Within SevenNet-l3i5+D3(BJ) (machine-learned potential), rhombohedral AlInO3 in R32 is found to have a volume of 10.7 Å³/atom.